We ran optB88-vdW on a neutral vanadium vacancy (site 3 of 3) in V5KS8 [C2/m, #12] (periodic cell with 28 atoms) and found that its electronic DOS in a window of about ±0.4 eV centered on the Fermi energy is 0.677 states/eV per atom, its DOS spin polarization near E_F is 51.27 %, its net μ_spin per cell is 13.15 μB and its largest local spin magnetic moment μ_spin is 1.670 μB.
When Ir4Mo11Cd [I41/amd, #141] (dopants far apart) is calculated with r²SCAN, the electronic DOS in a window of about ±0.4 eV centered on the Fermi energy is 1.010 states/eV per atom.
When Co on the Rh site (next to 8 Al and 6 Rh) in Al3CuRh4 [Pmmm, #47] (1 in every 16 substituted) is calculated with HSE, the electronic DOS in a window of about ±0.4 eV centered on the Fermi energy is 0.292 states/eV per atom.
We ran r2SCAN+SOC on a neutral Pd vacancy in Pd2Sc5As [Fmmm, #69] (periodic cell with 32 atoms) and found that its electronic DOS in a window of about ±0.4 eV centered on the Fermi energy is 0.887 states/eV per atom.
When Ge on the Ga site in GaRhLa [P4/nmm, #129] (1 in every 8 substituted) is calculated with GGA-PBEsol, the electronic DOS in a window of about ±0.4 eV centered on the Fermi energy is 0.681 states/eV per atom.
We ran r²SCAN on a neutral Ga vacancy in GaInMg2 [P4/mmm, #123] (periodic cell with 32 atoms) and found that its electronic DOS in a window of about ±0.4 eV centered on the Fermi energy is 0.378 states/eV per atom.
We ran r²SCAN on a neutral native C interstitial in AlTi8C4 [C2/m, #12] (periodic cell with 26 atoms) and found that its electronic DOS in a window of about ±0.4 eV centered on the Fermi energy is 0.506 states/eV per atom.
We ran r2SCAN+SOC on GaAuBa3 [Fmmm, #69] and found that its electronic DOS in a window of about ±0.4 eV centered on the Fermi energy is 0.774 states/eV per atom.
We ran r²SCAN on CuSr2O2ClI [I4mm, #107] and found that its electronic DOS in a window of about ±0.4 eV centered on the Fermi energy is 0.131 states/eV per atom.
When B on the C site in ZrHf2C2 [R-3m, #166] (1 in every 14 substituted) is calculated with r2SCAN-L, the electronic DOS in a window of about ±0.4 eV centered on the Fermi energy is 0.493 states/eV per atom.
When vanadium on the Hf site (6-fold site) in Co4Hf3Ge2Si2 [C2/m, #12] (1 in every 9 substituted) is calculated with r2SCAN+SOC, the electronic DOS in a window of about ±0.4 eV centered on the Fermi energy is 0.611 states/eV per atom.
When a neutral U vacancy in UFe3B2 [P6/mmm] (36-atom cell) is calculated with r²SCAN (remark: doubtful: the cells may be in different spin or electronic states, so their differences needn't come from the stated change), the electronic DOS in a window of about ±0.4 eV centered on the Fermi energy is 0.667 states/eV per atom.
When V3CuAg [Fmm2] is calculated with r²SCAN, the electronic DOS in a window of about ±0.4 eV centered on the Fermi energy is 0.780 states/eV per atom and the excess enthalpy over a mechanical mixture of I4/mmm V3Cu2 and I4/mmm V3Ag2 is 19.84 meV per atom.
When Ga substituting for Ge (next to 5 Ni and 4 Pt) in PtNi3Ge2 [P4mm] (25% Ga) is calculated with GGA-PBEsol, the electronic DOS in a window of about ±0.4 eV centered on the Fermi energy is 0.349 states/eV per atom.
When Mo on the Zr site in Ru2NbZr [P4/mmm, #123] (1 in every 8 substituted) is calculated with BEEF-vdW, the electronic DOS in a window of about ±0.4 eV centered on the Fermi energy is 0.672 states/eV per atom.
When Pt on the Pd site in AgPdSc [I4mm, #107] (1 in every 9 substituted) is calculated with HSEsol, the electronic DOS in a window of about ±0.4 eV centered on the Fermi energy is 0.441 states/eV per atom.
We ran r2SCAN+rVV10 on Zr2CrIr2CuAl2 [P-4m2] and found that its electronic DOS in a window of about ±0.4 eV centered on the Fermi energy is 0.301 states/eV per atom, its DOS spin polarization near E_F is 50.04 % and its largest local spin magnetic moment μ_spin is 3.315 μB.
When Mo on the Ru site in WC-type ruthenium monoboride (1 in every 18 substituted) is calculated with GGA-PBEsol, the electronic DOS in a window of about ±0.4 eV centered on the Fermi energy is 0.334 states/eV per atom.
We ran r²SCAN on Au on the Pd site in Ni3PdSc4 [R-3m, #166] (1 in every 4 substituted) and found that its electronic DOS in a window of about ±0.4 eV centered on the Fermi energy is 0.658 states/eV per atom.
When neutral Zr on the Mg site in Ga2ZrMg [P4/mmm, #123] (periodic cell with 32 atoms) is calculated with HSE, the electronic DOS in a window of about ±0.4 eV centered on the Fermi energy is 0.309 states/eV per atom.
We ran AM05 on Ta substituting for W in NbW3CN3 [P-6m2] (1 in 9) and found that its electronic DOS in a window of about ±0.4 eV centered on the Fermi energy is 0.322 states/eV per atom.
We ran GGA-PBEsol on YNi6Ge6 [P-31m] and found that its electronic DOS in a window of about ±0.4 eV centered on the Fermi energy is 0.551 states/eV per atom.
When a neutral Ba interstitial in BaMg6Zn4 [P-6m2] (33-atom cell) is calculated with GGA-PBEsol, the electronic DOS in a window of about ±0.4 eV centered on the Fermi energy is 0.403 states/eV per atom.
We ran r²SCAN on Pt7PdW2Mo2 [Pmm2, #25] and found that its electronic DOS in a window of about ±0.4 eV centered on the Fermi energy is 0.539 states/eV per atom and its excess enthalpy over a mechanical mixture of Pmmn MoWPt4 and Pmmn MoWPd4 is -5.879 meV per atom.